Computed values

DFT (LDA) run on Co2PdNi2 in I4mm finished: N(E) within ~0.2 eV of EF = 1.170 states/eV per atom, spin polarisation of the electronic states near the Fermi level = -73.30 %, maximum spin magnetic moment on a single atom = 1.701 Bohr magnetons
rVV10 run on Mn₂PSbSe₆ in R3, sheet, 1L finished: N(E) within ~0.2 eV of EF = 0.341 states/eV per atom, spin polarisation of the electronic states near the Fermi level = 94.33 %, maximum spin magnetic moment on a single atom = 3.663 Bohr magnetons
DFT-PBEsol run on bct In finished: N(E) within ~0.2 eV of EF = 0.452 states/eV per atom, avg. Fermi velocity vF = 15.23 10⁵ m/s
DFT (LDA) run on WCrSi4 in Cmmm, (100) surface, 8.9 Å film (remark: doubtful) finished: N(E) within ~0.2 eV of EF = 0.629 states/eV per atom
DFT-PBE run on Pt2Ge3 in Pnma, (100) surface, 8.2 Å film finished: N(E) within ~0.2 eV of EF = 0.589 states/eV per atom
DFT-PBE run on PtTe₂, (10-10) film, around 10 Å in thickness finished: N(E) within ~0.2 eV of EF = 0.483 states/eV per atom
DFT-PBEsol run on Al₂Li₃ in R3̄m, (101̄1) face, 11.1 Å thick finished: N(E) within ~0.2 eV of EF = 0.303 states/eV per atom
revPBE+D3(BJ) run on SnCuO2 in P4mm, sheet, 4 layers (remark: doubtful) finished: N(E) within ~0.2 eV of EF = 0.380 states/eV per atom
DFT-PBE run on α-Bi (remark: doubtful: the k-mesh, or the interpolation on it, may be too coarse) finished: N(E) within ~0.2 eV of EF = 0.055 states/eV per atom
DFT (LDA) run on NiAs-type NiTe, (101̄0) face, 13.8 Å thick finished: N(E) within ~0.2 eV of EF = 0.610 states/eV per atom
DFT-PBE run on IrO₄W in P4̄2₁m, (1 0 0) face, 6.9 Å thick finished: N(E) within ~0.2 eV of EF = 0.369 states/eV per atom
revPBE run on GeSiW in I4mm finished: N(E) within ~0.2 eV of EF = 0.170 states/eV per atom, avg. Fermi velocity vF = 4.819 10⁵ m/s
DFT-PBE run on NTa, (11-20) film, t ≈ 7 Å, outermost Ta atoms replaced with W finished: N(E) within ~0.2 eV of EF = 0.518 states/eV per atom
DFT-PBEsol run on hcp Re in P63/mmc, (11-20) surface, 4.1 Å film finished: N(E) within ~0.2 eV of EF = 1.208 states/eV per atom
DFT-PBEsol run on NNb, (10-10) film, t ≈ 10 Å, outermost Nb atoms replaced with Mo finished: N(E) within ~0.2 eV of EF = 0.428 states/eV per atom, spin polarisation of the electronic states near the Fermi level = 31.04 %
DFT-PBEsol run on Ni₂Se₂Tl in I4/mmm, (1 0 1) face, 11.0 Å thick finished: N(E) within ~0.2 eV of EF = 0.855 states/eV per atom
DFT (LDA) run on rock-salt CSn finished: N(E) within ~0.2 eV of EF = 0.423 states/eV per atom, avg. Fermi velocity vF = 6.713 10⁵ m/s
DFT (LDA) run on Au₄Ti in I4/m, (1 1 0) face, 9.1 Å thick finished: N(E) within ~0.2 eV of EF = 0.738 states/eV per atom
DFT-PBE run on C54 TiSi2 in Fddd, (100) surface, 6.0 Å film finished: N(E) within ~0.2 eV of EF = 0.702 states/eV per atom
RPBE run on N₂TiZr in R3̄m finished: N(E) within ~0.2 eV of EF = 0.374 states/eV per atom
DFT-PBEsol run on CSi₃ in P3m1, (112̄0) face, 11.8 Å thick finished: N(E) within ~0.2 eV of EF = 0.186 states/eV per atom
DFT-PBE run on CoNiB2 in P21/m, (100) surface, 11.1 Å film finished: N(E) within ~0.2 eV of EF = 0.598 states/eV per atom
DFT-PBEsol run on Pb₅Sb in R32, (101̄0) face, 3.4 Å thick (remark: doubtful) finished: N(E) within ~0.2 eV of EF = 0.531 states/eV per atom
PW91 run on InTl in Imma, (1 1 0) face, 8.4 Å thick (remark: doubtful) finished: N(E) within ~0.2 eV of EF = 0.607 states/eV per atom